Simulation summary

| crystal | symmetry | case | theory | remark | result |
|---|---|---|---|---|---|
| CrB-type NbB | Cmcm | - | r2SCAN + spin-orbit coupling | not checked against measurements | AFS (sum of spin-up and spin-down) 21.0 Å⁻²; vF (Fermi-surface average) 6.92 ×10⁵ m/s; density of states at the Fermi level 0.228 states/(eV atom) |
| magnesium and tungsten co-doped ZrO2, monoclinic P21/c polymorph, 3.12% and 3.12% of cation sites respectively | - | fully relaxed Zr30MgWO64 supercell, one special quasi-random structure | r2SCAN+rVV10 | not checked against measurements | minimum pseudocubic lattice parameter 5.118 Å; intermediate pseudocubic lattice constant 5.217 Å; maximum pseudocubic lattice parameter 5.281 Å |
| gas-phase reaction BH2OCH(CH2N(CH3)2)(CH3) → BH2OCHCH2N(CH3)2 + CH3 | - | - | a collision-limit estimate on ωB97M-V//PBE0-D3(BJ) with Lindemann falloff | not checked against measurements | log10 of the upper limit to the rate constant in s⁻¹ at 300 °C in 100 Pa of N2 -12.2 |
| CF2 adsorbed on bare Ta(110) | - | coverage 0.81 per nm², intact | rev-vdW-DF2 | the same calculation in r2SCAN+rVV10 missed its lab check; at best metastable, as a reacted form is lower in r2SCAN+rVV10 | binding energy to the surface (negative if bound) -2.56 eV |
| bare GaN(10-10) | - | etch step NF3(g) → 3 F (each on 1 Ga) + N (on 1 N), which frees N2 (NF3 breaking its N-F bond), 0.99 nm² cell | RPBE//r2SCAN+rVV10 | not checked against measurements | activation barrier relative to the adsorbed reactants 0.12 eV; transition-state energy minus the sum of the isolated reactant energies 0.29 eV; Ea,rev 7.67 eV; overall barrier height (largest energy of any state relative to any preceding state) 0.29 eV |
| bare a-Al2O3 | - | Cl atom (in Cl3Hf; bonded to Hf; Cl-Hf 2.35 Å) of reacted HfCl4 (split into Cl3Hf (on Al and O) and Cl (on Al)), 0.90 nm⁻² coverage | PBEsol ΔSCF on r2SCAN+rVV10 geometries | its lab check passed, but had no case like this; one small patch, and a learned potential made the glass; other products may be lower | Cl 2p3/2 XPS binding energy referred to the vacuum level of the surface before adsorption and calibrated to a single measured peak 204.98 eV |
| H interstitial in an amorphous In-Zn mixed oxide (In:Zn = 1:5 by moles of metal) | - | average of all samples | HSE06 (relaxed in HSE06) | a learned potential made the glass; not checked against measurements; the RPA puts such levels lower in energy; some of its traps are shallow in r2SCAN, and may ionise in a larger cell | thermodynamic (+1/-1) level measured downwards from the conduction band minimum, with the site optimized separately for each charge state -0.75 eV |
| pristine monoclinic ZrO2(-111) | - | C atom (bonded to 3 H and C; one of 4 alike) of intact adsorbed Hf(NEtMe)4, 0.75 nm⁻² coverage | PBEsol ΔSCF on r2SCAN+rVV10 geometries | not checked against measurements | ΔBE(C 1s) vs. C bonded to 3 H and 1 C in Hf(NEtMe)4(g) -0.30 eV |
| reaction cyclo[CH(SiI)CHCHCHCH]* → (Cp)* + SiI* on Sc/Si-terminated ScSi(010) (axes c < a < b) | - | - | harmonic transition-state theory on RPBE//rev-vdW-DF2 | the path may rise further; a lower path, on which other bonds change too, may exist; the barrier may be far too high, as the path may not begin at the reactant's lowest pose; only an estimate, as no saddle converged | log10 of the forward rate constant in s⁻¹ at 200 °C -2.5; log10 of the forward rate constant in s⁻¹ at 300 °C 0.0; log10 of the forward rate constant in s⁻¹ at 400 °C 1.7 |
| the (105)[010] symmetric tilt grain boundary in C11b MoSi2 | - | - | r²SCAN | not checked against measurements | grain-boundary energy γGB 1.661 J m⁻²; interface excess volume per area 0.24 Å |
| perovskite SrTiO3 with 1 La for Sr and 1 Al for Ti in 8 formula units | - | one quasi-random cell, stress-free, space group P1 | r2SCAN+rVV10 | not checked against measurements | La effective coordination number 11.0; maximum atomic displacement of La relative to its ideal position 0.11 Å; average bond length at the Ti sites 1.949 Å; shortest Ti–X bond (X = any bonded atom) 1.923 Å; Ti effective coordination number 6; maximum atomic displacement of Ti relative to its ideal position 0.03 Å |
| melt-quenched amorphous InGaZnO4 (quench rate 270 K/ps) | - | O atom (bonded to 1 In, 1 Ga and 1 Zn; to 1 In, 2 Ga and 1 Zn without the defect; 3.14 Å from the defect) at an O vacancy (charge +2; the missing O was bonded to 1 In and 2 Zn; nearest metals Zn at 1.9 Å, Zn at 2.3 Å, In at 2.4 Å, Zn at 3.3 Å and In at 3.3 Å) | r²SCAN | not checked against measurements; a learned potential made the glass; without the cell's charged background, about 0.2 eV higher per unit of positive charge; with the core hole its sign may differ | O 1s binding energy shift in the initial-state approximation, relative to the O mean in the pristine film -0.33 eV; initial-state ΔBE(O 1s) vs. the same atom without the defect -0.35 eV |
| wurtzite zinc(II) oxide | - | defect pair of an Al substitutional on Zn and a Zn vacancy, charge +1, spin 1, about Cs symmetry, nucleus: Al with 4 O at 1.73 to 1.81 Å, part of the defect, 4.8 Å from the atom with the most spin | r2SCAN on HSE06 geometries | - | ²⁷Al nuclear quadrupole coupling constant (NQCC) -5.60 MHz; local spin population from Voronoi analysis 0.000 electrons |
| a Ge vacancy near the interface of SiO2 on Si0.75Ge0.25(001) strained to Si | - | 2.1 Å into the Si0.75Ge0.25 from interface 1, at a site bonded to 1 Ge + 3 Si | HISS | one site in one model; one charge is only metastable; the defect moves or rebonds away from this site; includes a wider rearrangement of the stack; the same calculation in HSE06 missed its lab check | Fermi level position above the Si0.75Ge0.25 VBM where the stable charge state changes between +1 and 0 -0.05 eV |
| Cl⁻ formation from gaseous InCl2(NH3) by electron-induced ion-pair dissociation, leaving InCl(NH3)⁺ | - | - | r2SCAN-D4//ωB97X-D3(BJ) | not checked against measurements | thermochemical threshold at 0 K 6.93 eV |
| tetragonal-phase HfO2 with space group P42/nmc | - | pinned to the (001) surface mesh of the polar phase at -2% biaxial strain, own lowest-energy film orientation | HSE06 on r2SCAN+rVV10 geometries | not checked against measurements | calculated band gap 6.22 eV |